- W2N (tungsten nitride) (No. 162): DFT-LDA (remark: doubtful: it includes the strain energy of another functional's geometry) formation energy per atom -0.32 eV per atom; vs measured: W2N (face centred cubic, Fm-3m): formation enthalpy = -71 kJ/mol, or -0.245 eV/atom